[rev-vdW-DF2//r2SCAN+rVV10] amorphous SiO₂ with 4.1 OH/nm², reaction O-H* + WCl5 → O-WCl4* + HCl at a full inhibitor layer of acetic acid (bound by AcOH + OH* → C2H3O2* + H2O; 3.4 per nm²), 1.45 nm² supercell (remark: not checked against measurements; one patch of a glass that a learned potential made; the slab has a lower form): transition-state energy (relative to the separated reactants) = 1.53 eV, activation barrier (from the adsorbed state) = 2.61 eV, shift of the transition-state energy by the inhibitor (inhibited less uninhibited surface, each at its best site) = 1.88 eV, reaction energy (from the separated reactants to the adsorbed products) = 1.27 eV, reaction energy (from the separated reactants to the separated products) = 0.02 eV
[r2SCAN+rVV10] amorphous Al₂O₃ with 7.2 OH/nm², reaction [C2H5S]* + Mo(CO)6 → [C2H5S]Mo(CO)5* + CO at a full inhibitor layer of ethanethiol (bound by EtSH + OH* → C2H5S* + H2O; 4.5 per nm²), 1.11 nm² supercell (remark: not checked against measurements; one patch of a glass that a learned potential made; the slab has a lower form): transition-state energy (relative to the separated reactants) = 0.73 eV, activation barrier (from the adsorbed state) = 1.21 eV, reaction energy (from the separated reactants to the adsorbed products) = 0.27 eV, reaction energy (from the separated reactants to the separated products) = 0.28 eV
[optB88-vdW//r2SCAN+rVV10] Ru(0001), with a full layer of H in fcc hollows, reaction HfCp(NMe2)3 → Hf(C5H5)(NMe2)2* + NMe2* (HfCp(NMe2)3 = (cyclopentadienyl)tris(dimethylamido)hafnium), 1.01 nm² cell (remark: r2SCAN+rVV10 missed its lab check on barriers; a lower path may exist; crowded by its periodic images): transition-state energy (relative to the separated reactants) = 0.95 eV
[r2SCAN+rVV10] clean (110) facet of Mo, reaction MoCl5 → MoCl4* + Cl* at a full inhibitor layer of diethyl sulfide (bound by Et2S → C2H5S* + C2H5*; 2.6 per nm²), less one molecule per cell,, 1.54 nm² supercell (remark: not checked against measurements; an unconfirmed saddle; the inhibitors move aside, over an unknown barrier; the reference layer relaxed to a lower form): transition-state energy (relative to the separated reactants) = -6.42 eV, activation barrier (from the adsorbed state) = 0.20 eV
[r2SCAN+rVV10] β-Si₃N₄(0001) with 6.0 OH/nm² and 6.0 NH/nm², reaction O-[C3H9Si]* + Ru(EtCp)2 → O-Ru(EtCp)* + [C3H9Si]EtCp (Ru(EtCp)2 = bis(ethylcyclopentadienyl)ruthenium) at a full inhibitor layer of (dimethylamino)trimethylsilane (bound by SiMe3(NMe2) + H* → SiC3H9* + C2H7N; 2.0 per nm²), less one molecule per cell,, 1.50 nm² supercell (remark: not checked against measurements; from a constrained structure, not a true saddle; the slab has a lower form): transition-state energy (relative to the separated reactants) = 4.68 eV, activation barrier (from the adsorbed state) = 5.80 eV
[optB88-vdW//r2SCAN+rVV10] clean (110) facet of W, reaction Hf(NMe2)4 → Hf(NMe2)3* + NMe2* (Hf(NMe2)4 = tetrakis(dimethylamido)hafnium) at a full inhibitor layer of benzenethiol (bound by PhSH → C6H5* + S* + ½ H2; 2.0 per nm²), 1.48 nm² supercell (remark: not checked against measurements; the inhibitors move aside, over an unknown barrier): transition-state energy (relative to the separated reactants) = 0.36 eV, activation barrier (from the adsorbed state) = 1.48 eV, shift of the transition-state energy by the inhibitor (inhibited less uninhibited surface, each at its best site) = 3.32 eV, reaction energy (from the separated reactants to the adsorbed products) = -0.78 eV
[optB88-vdW//r2SCAN+rVV10] amorphous HfO₂ with 6.7 OH/nm², reaction Hf(NMe2)4 → HfC8H24N4(H)* (in which the surface's O-H bond parts, with what it took from the surface in brackets; Hf(NMe2)4 = tetrakis(dimethylamido)hafnium) at a full inhibitor layer of aniline (bound by aniline + OH* → C6H6N* + H2O; 4.2 per nm²), less one molecule per cell,, 1.19 nm² supercell (remark: not checked against measurements; from a constrained structure, not a true saddle; one patch of a glass that a learned potential made): transition-state energy (relative to the separated reactants) = -1.07 eV, activation barrier (from the adsorbed state) = 0.09 eV, shift of the transition-state energy by the inhibitor (inhibited less uninhibited surface, each at its best site) = 1.21 eV